DFT results

With LDA, we obtain for a (100) slab of monoclinic strontium selenite (SrSeO3) (space group P2_1/m) (film thickness 12.6 Å) (remark: doubtful: it includes the strain energy of another functional's geometry) an E_surf of 0.7 J/m2.
Calculations on a (11-20)-oriented rhombohedral Al4 As4 In1 Sb1 surface (space group R3m) (film thickness 4.1 Å) with LDA (remark: doubtful: it includes the strain energy of another functional's geometry) yield an E_surf of 0.6 J/m2.
With PET-OMat-S (machine-learned potential), we obtain for a (11-20)-oriented trigonal Mo1 N2 Ta1 surface (space group P-3m1) (film thickness 8.6 Å) an E_surf of 2.1 J/m2.
With HSE06, we obtain for the (110) surface of LaYAl2 (space group P4/mmm) (10.3 Å film) (remark: doubtful: it includes the strain energy of another functional's geometry) an E_surf of 1.0 J/m2.
Calculations on a (110) slab of tetragonal magnesium germanium nitride (MgGeN2) (space group I-42d) (film thickness 5.0 Å) with rMS-RPBEl (remark: doubtful: it includes the strain energy of another functional's geometry) yield an E_surf of 1.7 J/m2.
Calculations on a (11-20)-oriented rhombohedral As1 Sc2 Se1 surface (space group R-3m) (film thickness 7.6 Å) with PBEsol yield an E_surf of 1.3 J/m2.
With r2SCAN+SOC, we obtain for a (001)-oriented orthorhombic Ta1 V5 W6 surface (space group Immm) (film thickness 6.5 Å) (remark: doubtful: it includes the strain energy of another functional's geometry) an E_surf of 3.3 J/m2.
With r2SCAN+SOC, we obtain for a (101)-oriented tetragonal Cu4 Pd5 surface (space group I4/mmm) (film thickness 10.1 Å) (remark: doubtful: it includes the strain energy of another functional's geometry) an E_surf of 1.8 J/m2.
Calculations on the (110) surface of Sc5RhAu4 (space group P4/mmm) (9.4 Å film) with PET-OMat-S (machine-learned potential) yield an E_surf of 1.1 J/m2.
With r2SCAN+SOC, we obtain for a (001)-oriented monoclinic Bi2 In3 La1 surface (space group C2/c) (film thickness 4.6 Å) (remark: doubtful: it includes the strain energy of another functional's geometry) an E_surf of 0.4 J/m2.
With r2SCAN+D3(BJ)-ATM, we obtain for a (110) slab of cubic rhodium(IV) oxide (RhO2) (space group Pa-3) (film thickness 10.2 Å) an E_surf of 2.1 J/m2.
With HSE06, we obtain for a (010)-oriented monoclinic Co1 Ga2 Mg1 surface (space group P2_1/c) (film thickness 7.1 Å) (remark: doubtful: it includes the strain energy of another functional's geometry) an E_surf of 1.6 J/m2.
With PBEsol, we obtain for a (110)-oriented cubic Ca1 Zn1 surface (space group Pm-3m) (film thickness 5.1 Å) an E_surf of 0.7 J/m2.
Calculations on the (11-20) surface of KClF2 (space group R-3m) (6.5 Å film) with LDA (remark: doubtful: it includes the strain energy of another functional's geometry) yield an E_surf of 0.2 J/m2.
With r2SCAN, we obtain for a (110)-oriented monoclinic Ta1 W5 surface (space group C2/m) (film thickness 6.0 Å) an E_surf of 4.0 J/m2.
Calculations on the (100) surface of YZrGe (space group P4/nmm) (12.4 Å film) with vdW-DF-cx (remark: doubtful: it includes the strain energy of another functional's geometry) yield an E_surf of 1.8 J/m2.
Calculations on a (100)-oriented tetragonal Au1 Ta1 W1 surface (space group P4/nmm) (film thickness 8.2 Å) with r2SCAN+SOC yield an E_surf of 2.7 J/m2.
Calculations on a (100)-oriented orthorhombic Hg1 Mg1 Se2 surface (space group Pna2_1) (film thickness 7.4 Å) with TM (remark: doubtful: it includes the strain energy of another functional's geometry) yield an E_surf of 0.3 J/m2.
Calculations on the (100) surface of Sc2GeTe4 (space group I-4m2) (8.7 Å film) with PET-OMat-S (machine-learned potential) yield an E_surf of 0.2 J/m2.
With TM, we obtain for a (010)-oriented monoclinic Bi1 Sb1 Sn2 Te5 surface (space group Cm) (film thickness 12.4 Å) (remark: doubtful: it includes the strain energy of another functional's geometry) an E_surf of 0.2 J/m2.
With PET-OMAD-S (machine-learned potential), we obtain for a (11-20)-oriented rhombohedral Cs1 Lu1 Te2 surface (space group R-3m) (film thickness 4.4 Å) an E_surf of 0.2 J/m2.
Calculations on a (010) slab of orthorhombic copper germanium sulphide (Cu2GeS3) (space group Fdd2) (film thickness 5.6 Å) with PET-OMAD-S (machine-learned potential) yield an E_surf of 0.4 J/m2.
With r2SCAN, we obtain for a (110)-oriented tetragonal Hf5 Mn1 Rh4 surface (space group P4/mmm) (film thickness 9.0 Å) an E_surf of 1.6 J/m2.
Calculations on the (101) surface of Fe2CoB2 (space group P4/mbm) (7.6 Å film) with r2SCAN (remark: doubtful) yield an E_surf of 3.0 J/m2.